We ran rVV10 on trigonal ordered W0.5Mo0.5S0.5Te1.5 (P3m1) (+2% uniaxial strain along [1-100], other dimensions held) and found that its lowest optical phonon at the zone centre (negative if imaginary) is 20.75 cm⁻¹.

We ran WC on tetragonal YNbSi4 (I4/mmm) and found that its density of states within about 0.2 eV of the Fermi level is 0.576 states/eV per atom.

When trigonal ordered Sn0.5Si1.5GeC (P3m1) is calculated with rev-vdW-DF2, the density of states within about 0.2 eV of the Fermi level is 0.184 states/eV per atom.

We ran PET-OMAD-S (machine-learned potential) on trigonal CuBSe2 (P3m1) and found that its bulk modulus is 86 GPa.

We ran HSE06@PBE on a sheet of BiGaS3 and found that its electron affinity is 4.0 eV.

We ran DFT-PBEsol on K2SnBrClI4 (I4mm) and found that its volume is 37 Å³ per atom.

When Cr3Si-type Nb3Sb is calculated with DFT-PBE (remark: doubtful), the density of states within about 0.2 eV of the Fermi level is 0.493 states/eV per atom.

When monoclinic PbCdTe2 (Cm) is calculated with r²SCAN+rVV10, the energy of formation is -0.3 eV per atom.